First-principles data

Cl5NaTc (C2/c, #15) | r²SCAN+rVV10 shifted to the HSE06 gap | long-wavelength index of refraction 2.09 | ε_inf 4.37 | n at 589 nm 2.27 | long-wavelength birefringence 0.024 | Δn(589 nm) 0.074 | optical absorption edge at 1 μm⁻¹ (direct transitions only) 2.48 eV
CrSO4·3H2O (Cc, #9) | r²SCAN+U shifted to the HSE06 gap | long-wavelength index of refraction 1.55 | ε_inf 2.40 | n at 589 nm 1.56 | long-wavelength birefringence 0.028 | Δn(589 nm) 0.028 | νd 78
C12H16CoN2O8 (Imm2, #44) | r²SCAN+rVV10 shifted to the HSE06 gap | long-wavelength index of refraction 1.71 | ε_inf 2.91 | n at 589 nm 1.74 | long-wavelength birefringence 0.194 | Δn(589 nm) 0.238 | νd 22
As4Cu3Mg3O16 (P2_1/c, #14) | r²SCAN shifted to the HSE06 gap | long-wavelength index of refraction 1.77 | ε_inf 3.13 | n at 589 nm 1.80 | long-wavelength birefringence 0.097 | Δn(589 nm) 0.112 | νd 31